a-SiCN:H with 39 at.% H (modeled as Si36N22C28H54), reaction Si-CH3 + CH3OH → Si-OCH3 + CH4 of one molecule with one Si-CH3 bond, one representative 1.87 Å Si–C bond, first shell of attacked Si: 1 N + 3 C, of leaving C: 3 H + 1 Si at 111°, 111° and 112° from the bond, values at the reaction saddle point / r2SCAN+rVV10 (remark: the glass is a bond-switching model) / Bader charge on the attacked Si atom: 2.85 e / net Bader charge on the departing C: -0.53 e / net Bader charge on the reacting molecule's O: -1.24 e / AIM charge on the hydrogen atom being transferred: 0.35 e